{"formula": "ordered Cd0.125Hg0.125Zn0.75Te0.125Se0.875", "sg": "Cm, no. 8", "xc": "DFT-HSE06", "remark": "doubtful: it includes the strain energy of another functional's geometry", "E_mix (ref. CdHgZn6Te8 and CdHgZn6Se8, both Cm) [meV/atom]": 10.28}